DFT results

initially bare AlN(10-10), after adsorbing 1.1 HF per nm² (0.93 nm² cell) was studied in rev-vdW-DF2//r2SCAN+rVV10, where its vacuum-level shift ΔE_vac from the unmodified surface, with the slab-interior potential as reference equals 0.43 eV.

β-Si3N4(0001) with 6.0 NH2 and 6.0 NH per nm², after adsorbing 2.7 HF per nm² (1.50 nm² cell) was studied in r2SCAN+rVV10, where its vacuum-level shift ΔE_vac from the unmodified surface, with the slab-interior potential as reference equals 0.51 eV.

Si(100) slab with Cl surface coverage of 13.5 atoms per square nanometre, built from the bare p(2×2) surface with buckled dimers (1.18 nm² cell) was studied in r2SCAN+rVV10 (remark: a rebuilt layer, which a real surface needn't reach; this method missed its lab check on level shifts), where its vacuum-level shift ΔE_vac from the unmodified surface, with the slab-interior potential as reference equals 0.69 eV.

Within RPBE//r2SCAN+rVV10, the clean (110) surface of rutile-phase TiO2 following HCl adsorption to a coverage of 0.9 molecules/nm² (1.15 nm² cell) (remark: sensitive to the slab's thickness) is found to have a vacuum-level shift ΔE_vac from the unmodified surface, with the slab-interior potential as reference of 0.17 eV.

hydroxylated wurtzite ZnO(0001), with 5.6 bridging OH per nm², after replacing 0.9 OH per nm² by Br (1.08 nm² cell) was studied in rev-vdW-DF2//r2SCAN+rVV10 (remark: a rebuilt layer, which a real surface needn't reach; the polar slab has an unscreened field), where its vacuum-level shift ΔE_vac from the unmodified surface, with the slab-interior potential as reference equals 0.76 eV.

the GaN(10-10) surface carrying 12.2 adsorbed fluorine atoms per nm², with no adsorbates beforehand (0.99 nm² cell) was studied in rev-vdW-DF2//r2SCAN+rVV10 (remark: a rebuilt layer, which a real surface needn't reach), where its vacuum-level shift ΔE_vac from the unmodified surface, with the slab-interior potential as reference equals 1.71 eV.

initially bare Si0.5Ge0.5(100), with buckled dimers (p(2×2)), after adsorbing 3.3 F per nm² (1.23 nm² cell) was studied in RPBE//r2SCAN+rVV10 (remark: one random arrangement of the alloy; r2SCAN+rVV10 missed its lab check on level shifts), where its vacuum-level shift ΔE_vac from the unmodified surface, with the slab-interior potential as reference equals 0.71 eV.

Within RPBE//r2SCAN+rVV10, fluorinated α-Al2O3(0001), with 15.3 bridging F per nm², after adsorbing 1.5 HF per nm² (1.37 nm² cell) (remark: a rebuilt layer, which a real surface needn't reach) is found to have a vacuum-level shift ΔE_vac from the unmodified surface, with the slab-interior potential as reference of -0.69 eV.

the surface obtained from bare monoclinic ZrO2(-111) by removing 3.0 O per nm² and filling the vacated sites with S (1.33 nm² cell) was studied in RPBE//r2SCAN+rVV10, where its vacuum-level shift ΔE_vac from the unmodified surface, with the slab-interior potential as reference equals 0.92 eV.

the previously adsorbate-free (100) face of MgO loaded with 2.8 HCl per square nanometer (1.41 nm² cell) was studied in HSE06//r2SCAN+rVV10 (remark: a rebuilt layer, which a real surface needn't reach), where its vacuum-level shift ΔE_vac from the unmodified surface, with the slab-interior potential as reference equals 1.70 eV.

Within RPBE//r2SCAN+rVV10, the previously adsorbate-free (110) face of GaAs loaded with 4.4 HF per square nanometer (1.35 nm² cell) (remark: r2SCAN+rVV10 missed its lab check on level shifts) is found to have a vacuum-level shift ΔE_vac from the unmodified surface, with the slab-interior potential as reference of 1.07 eV.

hydroxylated monoclinic HfO2(-111), with 2.3 terminal OH and 2.3 bridging OH per nm², after adsorbing 3.1 HF per nm² (1.31 nm² cell) was studied in rev-vdW-DF2//r2SCAN+rVV10, where its vacuum-level shift ΔE_vac from the unmodified surface, with the slab-interior potential as reference equals 0.01 eV.

Within r2SCAN+rVV10, initially bare α-quartz SiO2(0001), closed by siloxane bridges, after replacing 3.5 O per nm² by 2 Cl each (1.44 nm² cell) (remark: a rebuilt layer, which a real surface needn't reach) is found to have a vacuum-level shift ΔE_vac from the unmodified surface, with the slab-interior potential as reference of 0.26 eV.

hydroxylated rutile SnO2(110), with 4.7 terminal OH and 4.7 bridging OH per nm², after adsorbing 4.7 HF per nm² (1.29 nm² cell) was studied in RPBE//r2SCAN+rVV10 (remark: sensitive to the slab's thickness), where its vacuum-level shift ΔE_vac from the unmodified surface, with the slab-interior potential as reference equals -0.13 eV.

the hydroxylated β-Ga2O3(010) surface (5.8 terminal OH nm⁻², 5.8 bridging OH nm⁻²) after substitution of Br for 11.6 OH nm⁻² (1.37 nm² cell) was studied in HSE06//r2SCAN+rVV10 (remark: a rebuilt layer, which a real surface needn't reach), where its vacuum-level shift ΔE_vac from the unmodified surface, with the slab-interior potential as reference equals 1.52 eV.

Within r2SCAN+rVV10, the previously adsorbate-free (110) face of InP loaded with 6.1 HF per square nanometer (1.47 nm² cell) (remark: this method missed its lab check on level shifts) is found to have a vacuum-level shift ΔE_vac from the unmodified surface, with the slab-interior potential as reference of 0.43 eV.

4H-SiC(0001), with one H on each top Si atom, after adsorbing 6.1 HCl per nm² (0.98 nm² cell) was studied in r2SCAN+rVV10 (remark: a rebuilt layer, which a real surface needn't reach; on the hexagonally stacked one of this polytype's two terraces; this method missed its lab check on level shifts), where its vacuum-level shift ΔE_vac from the unmodified surface, with the slab-interior potential as reference equals 0.14 eV.

Within RPBE//r2SCAN+rVV10, hydroxylated bixbyite In2O3(111), with 3.4 bridging OH per nm², after replacing 2.3 OH per nm² by Br (1.78 nm² cell) is found to have a vacuum-level shift ΔE_vac from the unmodified surface, with the slab-interior potential as reference of 1.22 eV.

Within r2SCAN+rVV10, initially clean amorphous InGaZnO4 after adsorption of 7.7 HF/nm² (1.16 nm² cell) (remark: a rebuilt layer, which a real surface needn't reach; one patch of a glass that a learned potential made) is found to have a vacuum-level shift ΔE_vac from the unmodified surface, with the slab-interior potential as reference of -0.36 eV.

Ge(100) slab with F surface coverage of 6.3 atoms per square nanometre, built from the bare p(2×2) surface with buckled dimers (1.28 nm² cell) was studied in RPBE//r2SCAN+rVV10 (remark: r2SCAN+rVV10 missed its lab check on level shifts), where its vacuum-level shift ΔE_vac from the unmodified surface, with the slab-interior potential as reference equals 2.18 eV.